First-principles data

formula	symmetry	method	energy of mixing from LiHf2N3 and LiZr2N3 in the P-3m1 structure [meV/atom]
LiHfZrN3	C2/m	RPA@r²SCAN	8.099
Li2HfZr3N6	Cm	r2SCAN	1.174